First-principles data

Zr$_{4}$CoPd in P4/mcc, (110) slab, 9.1 Å thick film
functional: optPBE-vdW
electron work function: 3.44 eV